Calculations on arsenic vacancy near the Al2O3/In0.5Ga0.5As(110) interface (0.6 Å into the In0.5Ga0.5As from interface 1, the upper (110) face of In0.5Ga0.5As against Al2O3, at a site bonded to 1 Al + 2 Ga + 1 In) with TASK (remark: one site in one model; one charge is only metastable; the same calculation in HSE06 missed its lab check) yield a Fermi level position above the In0.5Ga0.5As VBM where the stable charge state changes between +3 and +2 of -0.40 eV, a Fermi level position above the In0.5Ga0.5As VBM where the stable charge state changes between +3 and +1 of -0.54 eV and a Fermi level position above the In0.5Ga0.5As VBM where the stable charge state changes between +2 and +1 of -0.67 eV.